Computed values

We ran DFT (r2SCAN) on Ca$_{3}$TeO$_{6}$ (R-3, no. 148) (at a temperature of 600 K) and found that its frequency below which heat is carried (50%) is 67 cm-1 and its frequency below which heat is carried (90%) is 150 cm-1.
We ran DFT (r2SCAN) on Zn4MnSe5 (R3m) (at 300 K) and found that its frequency below which heat is carried (50%) is 42 cm-1 and its frequency below which heat is carried (90%) is 96 cm-1.